Simulation summary

At the r²SCAN level, the vanadium aluminum germanide V6AlGe [Pm-3] shows a shear modulus of 56 GPa and a Young's modulus of 153 GPa.
According to r²SCAN, Ag2MgGeTe4 [I-4] has a shear modulus of 14 GPa and a Young's modulus of 37 GPa.
At the r²SCAN level, the nickel iridium boride NiIrB [Fdd2] shows a shear modulus of 74 GPa and a Young's modulus of 202 GPa.
At the PBEsol level, PrSbTe [P4/nmm] shows a shear modulus of 33 GPa and a Young's modulus of 85 GPa.
According to r²SCAN, the Mn-Pd compound MnPd4 [I4/m] has a shear modulus of 54 GPa and a Young's modulus of 146 GPa.
At the r²SCAN+rVV10 level, the yttrium germanide Y2Ge [Cmcm] shows a shear modulus of 38 GPa and a Young's modulus of 95 GPa.
According to r²SCAN+rVV10, K4GeSe4 [Pnma] has a shear modulus of 10 GPa and a Young's modulus of 26 GPa.
According to r²SCAN, the titanium niobium boride TiNb3B8 [P6/mmm] has a shear modulus of 225.2 GPa and a Young's modulus of 535 GPa.
According to r²SCAN, the La-Zn-Pb compound La5ZnPb3 [P63/mcm] has a shear modulus of 21 GPa and a Young's modulus of 55 GPa.
According to r²SCAN, KPrSiSe4 [P21] has a shear modulus of 13 GPa and a Young's modulus of 32 GPa.
At the r²SCAN+U level, CrGeO4 [I41md] shows a shear modulus of 137 GPa and a Young's modulus of 348 GPa.
According to r²SCAN, the Sc-Pd compound Sc3Pd5 [Cmcm] has a shear modulus of 19 GPa and a Young's modulus of 54 GPa.
According to r²SCAN, the Mg-Pd-Cu compound MgPd6Cu2 [P42/mnm] has a shear modulus of 51 GPa and a Young's modulus of 138 GPa.
According to PBEsol, the aluminum niobium nitride AlNb3N4 [Pm-3m] has a shear modulus of 74 GPa and a Young's modulus of 206 GPa.
According to r²SCAN+rVV10, NaCdSbS3 [C2/c] has a shear modulus of 17 GPa and a Young's modulus of 43 GPa.
According to r²SCAN+rVV10, In2AlAsSe3 [P1] has a shear modulus of 22 GPa and a Young's modulus of 55 GPa.